At the r²SCAN level, scandium aluminum nitride (ScAlN2) [Pmc2_1, No. 26] shows a flatness of the Wulff construction of 1.1, an average surface energy γ_avg of the Wulff particle of 1.908 J/m2 and a formation energy of a 5-nanometer particle of -1.519 eV atom⁻¹. At the r2SCAN+rVV10 level, K3SbSe4 (potassium tetraselenoantimonate) [R3c, No. 161] shows a flatness of the Wulff construction of 1. At the r2SCAN+rVV10 level, Ag2SnSe2S [Cmc2_1, No. 36] shows a flatness of the Wulff construction of 1.423, a percentage area of the main crystallographic form in the equilibrium habit of 39 % and an average surface energy γ_avg of the Wulff particle of 0.35 J/m2. According to r2SCAN+rVV10, copper gold indium telluride (Cu3AuIn4Te8) [P1, No. 1] has a flatness of the Wulff construction of 1.05, a percentage area of the main crystallographic form in the equilibrium habit of 14 % and a sphericity of the Wulff shape of 0.924.